Formula  Symmetry  Method  Density [g/cc]  Formation energy ΔE_cp relative to the most competing phases [meV atom⁻¹]  Cohesive energy [eV atom⁻¹]  DOS at E_F [per eV per atom]
Mg3ZnN  Pm-3m  r2SCAN  3.30  132  2.66  0.32